Compound	Symmetry	System	Theory	Result
Ga15AlO16(OH)16	P2	-	r²SCAN	average volume per atom 7.7 Å^3/atom
OV (q = 0) in zinc-blende SiC with one Ge side atom, strain components (−1%, −1%, 0%) and isotope fractions f(¹³C) = 6.4% and f(²⁹Si) = 1%	-	-	PBE (216 sites) and PyCCE	mean number of nuclear memory spins per centre 0.898; spin dephasing time T2* 0.591 µs
TlLiSO4	No. 173	-	r2SCAN+rVV10	mass density 4.97 g/cc; decomposition energy (negative if stable) 0 meV atom⁻¹; atomisation energy per atom 4.38 eV/atom
Cu2CeSrO4	No. 15	-	r²SCAN	magnetization M 0.00 Bohr magnetons per atom
Sn2ScSr2	No. 65	-	r²SCAN	magnetization M 0.00 Bohr magnetons per atom
Zr3Si4Te2	I4/mmm	-	r²SCAN	ΔEf -0.74 eV/atom
In12Mg11Y10O44	No. 2	-	r²SCAN	calculated direct gap Eg^dir 2.78 eV
Ta2Y3Si3	No. 193	interstitial He	r²SCAN	interstitial helium binding energy -1.39 eV; lattice volume expansion due to a single helium interstitial 4.6 Å^3; net cell magnetic moment change ΔM for one added He atom -0.66 μ_B
γ-Nb4N3	-	(100) facet	PBE	surface energy σ 1.57 J/m²
Na7B3N3Cl7	No. 25	-	r2SCAN+rVV10	hole self-trapping energy 0.34 eV; STH level depth 2.04 eV
Ga2I3	No. 14	-	HSE06+D3	calculated band gap 3.03 eV
Bi2CeCaO6	No. 2	-	r²SCAN	average volume per atom 15.9 Å^3/atom
iron pyrite (FeS2)	-	(100) facet, no spin	r2SCAN+rVV10	ionization energy 5.26 eV
AlGa2Zr	No. 119	-	r²SCAN	shear modulus 84 GPa; modulus of elasticity in tension 202 GPa
Ga5Zr3	No. 63	-	r²SCAN	magnetization M 0.00 Bohr magnetons per atom
Sn2GaIrAc	No. 129	no spin	r²SCAN	average volume per atom 24.2 Å^3/atom